coincidence interface of Al-terminated θ-CuAl2(001) with two sheets of graphene, supercell with 3:20 surface unit cells, rotation angle 15°, in-plane strains in graphene of 3.5% and -0.4% | rev-vdW-DF2 (remark: not checked against measurements; an idealized interface; the partner is strained, as a thick film wouldn't be; a lower structure may exist) | work of cleaving inside the CuAl2, leaving its interfacial layer attached: 2.13 J/m²